First-principles data

| Formula | Space group | Case | Functional | Remark | Result | expt. |
|---|---|---|---|---|---|---|
| tetragonal Ruddlesden-Popper Sr$_{3}$Hf$_{2}$O$_{7}$ | I4/mmm, #139 | at 1.5 gigapascals | GGA-PBEsol | - | volume 14.4 Å^3/atom | - |
| MgZnO2 | P3m1 | +3% biaxial strain in the (0001) plane, other dimensions held | GGA-PBEsol | - | average nearest-neighbour interatomic distance 2.014 Å; shortest Mg–neighbor distance in the first coordination shell 2.011 Å; maximum first-shell bond length around magnesium 2.027 Å | - |
| ordered Cd$_{0.5}$Zn$_{0.5}$S | R3m, #160 | - | GGA-PBE | doubtful | average electronic part of the relative permittivity 6.145 | - |
| EuAgAs | P6$_{3}$/mmc, #194 | - | GGA-PBEsol | - | ρ$_{calc}$ 8.325 g cm⁻³; average nearest-neighbour interatomic distance 2.793 Å; unit-cell edge length a 4.466 Å; lattice parameter c 7.730 Å; ⟨d⟩ from the Eu site to its 12 NNs 3.222 Å | density = 7.76 g/cm³ (Ni2In type, single crystal, X-ray density, X-ray diffraction), a = 4.516, c = 8.107 Å (Ni2In type, single crystal, X-ray diffraction) |
| Ge$_{2}$BiSbTe$_{5}$ | R3m, #160 | -1.5% biaxial strain parallel to (0001), zero out-of-plane strain | rev-vdW-DF2 | - | strain energy per atom 4.620 meV atom⁻¹; mean in-plane stress σ$_{∥}$ (positive = tensile) -1.464 GPa | - |
| Ga5As3Sb2 | Cm | -1.5% biaxial strain in the (001) plane | GGA-PBE | - | volume 25.8 Å^3/atom | - |
| SrFCl | P4/nmm, #129 | - | HSE06@PBE | - | theoretical band gap 7.28 eV | - |
| Mo$_{3}$Co | P4/mmm, #123 | fixed Fe$_{3}$Co cell | GGA-PBEsol | - | theoretical band gap 0.00 eV | - |
| ordered MoS$_{1.5}$Se$_{0.5}$ | P3m1, #156 | - | HSE06@PBE | - | theoretical minimum vertical band gap 1.870 eV | - |
| HfSSe | P21/m | -0.8% uniaxial strain along [001] | LDA | - | volume 22.0 Å^3/atom | - |
| EuPtAlGe$_{2}$ | Imm2, #44 | - | optB86b-vdW+U | - | net magnetic moment μ 1.40 μ_B/atom | - |
| Sc$_{2}$InAl$_{2}$N$_{5}$ | R$\bar{3}$m, #166 | - | GGA-PBEsol | - | harmonic average of the effective mass of holes over crystal directions 0.616 m₀ | - |
| Pb$_{2}$AlNbO$_{6}$ | P4/mmm, #123 | (100) biaxial strain, ε = -1% | GGA-PBE | - | lattice parameter c 7.812 Å; ρ$_{calc}$ 8.462 g cm⁻³; average nearest-neighbour interatomic distance 2.091 Å; shortest Nb–neighbor distance in the first coordination shell 1.972 Å; maximum first-shell bond length around niobium 2.007 Å; strain perpendicular to the (100) plane 0.739 % | - |
| YRe$_{2}$SiC | Cmcm, #63 | ε_[100] = -1.5%, uniaxial | revPBE | - | theoretical band gap 0.00 eV | - |
| NiCuSn$_{2}$ | P$\bar{6}$m2, #187 | - | PET-OMat-S (machine-learned potential) | - | elastic constant C$_{44}$ 50.86 GPa | - |
| chalcopyrite copper gallium diselenide | - | ε_[001] = -0.5%, uniaxial | PBEsol+D3(BJ) | - | lowest zone-centre optic mode frequency (negative when imaginary) 52.41 cm-1 | - |